Ca2N2S [C2/c, #15], uniaxially strained by +1.6% along [010] by r²SCAN -> average volume per atom 17.6 A^3/atom
W3Sn [Pm-3n] by r²SCAN (remark: without LO-TO splitting) -> highest phonon wavenumber at q = 0 (without LO–TO splitting) 222 1/cm
Mg4RhPd2Au [R-3m, #166], uniaxially strained by +2% along [0001] by vdW-DF-cx -> average volume per atom 15.9 A^3/atom
HfSn2O6 [P-31m, #162], uniaxially strained by +2.4% along [0001] by GGA-PBEsol -> ε(0) 17.9
GeSb3 [R-3m, #166] by r²SCAN -> ρ 6.282 g/cm³, average distance from each atom to its closest neighbor 2.744 Å, a-axis length 8.311 Å, c-axis length 11.61 Å, average distance from Sb to its 3 nearest neighbors 2.822 Å, average distance from Ge to its 3 nearest neighbors 2.744 Å
CaAu2Si2 [Fmmm, #69] by r²SCAN+rVV10 -> density of electronic states g(E) within roughly 0.4 eV on either side of the Fermi level 0.280 states/eV per atom
W6MoSn [Pm-3, #200] by r²SCAN+SOC -> average volume per atom 16.5 A^3/atom
Ga3Al3TeSe2S3 [P31m, #157], (0001) in-plane biaxial strain of -1% by HSE06+D3(BJ) -> softest optical mode frequency at q = 0 (negative if unstable) 64.98 1/cm
Ca2MgSe3 [P-3m1] by PBE0-1/3 -> calculated Eg^dir 4.885 eV
Mo2CrMn3 [R-3m, #166], (0001) biaxial strain, ε∥ = +1%, ε⊥ = 0 by r²SCAN -> density of electronic states g(E) within roughly 0.2 eV on either side of the Fermi level 1.383 states/eV per atom, strain-induced change in total energy 5.010 meV/atom, half-trace of the in-plane stress tensor (compression negative) 6.247 GPa
CdInPd3Si [R3m, #160] by GGA-PBEsol -> density of electronic states g(E) within roughly 0.4 eV on either side of the Fermi level 0.416 states/eV per atom, highest zone-center phonon frequency of the computed cell 414.2 1/cm
ZnYGaSn [Pmmm, #47] by HSE -> calculated band-gap energy 0.00 eV
ordered In0.5Ga0.5S0.75Se0.25 [Cm, #8] by r²SCAN+rVV10 -> softest optical mode frequency at q = 0 (negative if unstable) 53.73 1/cm
HfCo2Al [I4/mmm, #139] by mBEEF -> density of electronic states g(E) within roughly 0.4 eV on either side of the Fermi level 0.364 states/eV per atom, spin polarization near the Fermi level 70.36 %, highest spin moment of any atom 0.787 μ_B
La3LuLi4O4 [I4mm, #107] by SevenNet-l3i5 (machine-learned potential) (remark: doubtful: it relaxed to a cell whose proportions differ from the given one's by over 8%) -> softest optical mode frequency at q = 0 (negative if unstable) -69.41 1/cm
Ti2AuAg3 [P4mm, #99], in the Sc2AuAg3 lattice by r²SCAN -> average distance from each atom to its closest neighbor 2.876 Å, average distance from the Ti site to its 10 nearest neighbors 2.914 Å
Cd6Te5Se [P31m, #157] by optB88-vdW (remark: doubtful: it includes the strain energy of another functional's geometry) -> E_f -0.43 eV per atom
Ba2IrCu [R3m, #160] by mBEEF -> density of electronic states g(E) within roughly 0.2 eV on either side of the Fermi level 0.479 states/eV per atom
ZnCd5Se2Te4 [P3m1, #156] by HSE -> calculated band-gap energy 1.14 eV
Pd8B3C [P422, #89] by SevenNet-l3i5 (machine-learned potential) (remark: without LO-TO splitting) -> highest phonon wavenumber at q = 0 (without LO–TO splitting) 442 1/cm
W2CuNi [P4/mmm, #123] by r²SCAN -> density of electronic states g(E) within roughly 0.2 eV on either side of the Fermi level 0.964 states/eV per atom, average Fermi velocity 3.380 10⁵ m/s, Drude plasma energy ħω_p averaged over directions 5.795 eV, ħω_p,ab 6.250 eV, c-axis Drude plasma frequency 4.757 eV, bulk resistivity × MFP, directional mean 7.913 10⁻¹⁶ Ω m²
CdHg2Be2Te5 [R3m] by PET-OMAD-S (machine-learned potential) (remark: without LO-TO splitting) -> highest phonon wavenumber at q = 0 (without LO–TO splitting) 474 1/cm
MgHg2Se2Te [Imm2] by r²SCAN -> ρ 6.442 g/cm³, average distance from each atom to its closest neighbor 2.644 Å, a-axis length 4.446 Å, b lattice parameter 13.23 Å, c-axis length 6.234 Å, average distance from the Hg site to its 4 nearest neighbors 2.726 Å
HgGa4Sb4Te [R3m], -1% uniaxial strain along [11-20] by PET-OMat-S (machine-learned potential) -> softest optical mode frequency at q = 0 (negative if unstable) 19.20 1/cm
MgAgCl3 [R-3, #148], (0001) biaxial strain, ε∥ = +4.5%, ε⊥ = 0 by GGA-PBEsol -> ε(0) 8.0
LaAuSeTe [R-3m, #166] by SevenNet-l3i5 (machine-learned potential) -> average volume per atom 32.3 A^3/atom
scheelite-type YVO4, (100) in-plane biaxial strain of -2% by rev-vdW-DF2 -> strain-induced change in total energy 6.489 meV/atom, half-trace of the in-plane stress tensor (compression negative) -4.398 GPa
GaAl3P2Sb2 [R3m], +2.4% shear strain between [11-20] and [1-100] by PET-MAD-S 1.6 (machine-learned potential) (remark: without LO-TO splitting) -> highest phonon wavenumber at q = 0 (without LO–TO splitting) 433 1/cm
NdSeF [Cmme], on the lattice of NdTeF by PBEsol+U -> net spin moment 0.00 μB per atom
Rb2Ca2H4ClF [I4/mmm] by rVV10 -> softest optical mode frequency at q = 0 (negative if unstable) -116.8 1/cm
BaCa2MgO [P4/mmm, #123], in the BaSr2MgO lattice by DFT-LDA -> calculated band-gap energy 0.00 eV
LaFeO3 [Imma, #74] by HISS -> net spin moment 1.00 μB per atom; vs experimental value: LaFeO3 (orthorhombic perovskite, Pnma): saturation moment per atom 0.0088 μB (single crystal, in a saturating field, weak ferromagnetic moment of canted antiferromagnet)